{"compound": "Chevrel-type LuMo6S8", "system": "+2.4% biaxial strain parallel to (0001)", "method": "DFT (LDA)", "average volume per atom [Å3/atom]": 18}